Simulation summary

* InAlF4 (space group Cc, #9): r2SCAN meta-GGA magnetic moment per atom 0.00 μB per atom
* CsCu15Sn16 (space group P-3m1, #164): r2SCAN+rVV10 magnetic moment per atom 0.00 μB per atom
* CsCu2NbSe2S2 (space group P-4, #81): r2SCAN+rVV10 magnetic moment per atom 0.00 μB per atom
* CsMgBeClF4 (space group R3m, #160): HSE06 hybrid DFT magnetic moment per atom 0.00 μB per atom
* Y3N5 (space group P4/mmm, #123): r2SCAN meta-GGA magnetic moment per atom 0.00 μB per atom
* LaAgAlTaO6 (space group F-43m, #216): HSE06 hybrid DFT magnetic moment per atom 0.00 μB per atom
* Sc2HfIr (space group Cmcm, #63): r2SCAN meta-GGA magnetic moment per atom 0.00 μB per atom
* Ba2O (space group Ibam, #72): r2SCAN meta-GGA (remark: the magnetic order is undecided) magnetic moment per atom 0.07 μB per atom
* NaAgMgGeO4 (space group Pc, #7): r2SCAN meta-GGA magnetic moment per atom 0.00 μB per atom
* Mo2RuB2 (space group P4/mbm, #127): r2SCAN meta-GGA magnetic moment per atom 0.26 μB per atom
* Ca7Cu8ZnO16 (space group Pmm2, #25): HSE06 hybrid DFT magnetic moment per atom 0.25 μB per atom
* Sc2InSe (space group P63/mmc): r2SCAN meta-GGA magnetic moment per atom 0.00 μB per atom
* Be4BPS4 (space group R3m, #160): r2SCAN meta-GGA magnetic moment per atom 0.00 μB per atom
* Li2PbS2 (space group P-3m1, #164): r2SCAN meta-GGA magnetic moment per atom 0.00 μB per atom
* SrPrAlO4 (space group I4mm, #107): r2SCAN meta-GGA (remark: 4f moments left out) magnetic moment per atom 0.00 μB per atom
* Pt2CuSi2 (space group P-3m1, #164): r2SCAN meta-GGA magnetic moment per atom 0.00 μB per atom
* Na4CaPd15 (space group P4/mmm, #123): r2SCAN meta-GGA (remark: the magnetic order is undecided) magnetic moment per atom 0.11 μB per atom
* Bi12Se19 (space group P2_1/m, #11): r2SCAN+rVV10 magnetic moment per atom 0.00 μB per atom
* 1T-silicon ditelluride: r2SCAN+D4 magnetic moment per atom 0.00 μB per atom
* TlBa2IrNb2O9 (space group R-3m, #166): r2SCAN meta-GGA magnetic moment per atom 0.00 μB per atom
* KSiTe2 (space group P-42_1c, #114): r2SCAN+rVV10 magnetic moment per atom 0.00 μB per atom
* Sr2ZnAsN (space group P4/mmm, #123): r2SCAN meta-GGA magnetic moment per atom 0.00 μB per atom
* Ba5Sc2Nb14O23F2 (space group I4/mmm, #139): r2SCAN meta-GGA magnetic moment per atom 0.00 μB per atom
* Rb2MgSnO4 (space group I-4, #82): r2SCAN meta-GGA magnetic moment per atom 0.00 μB per atom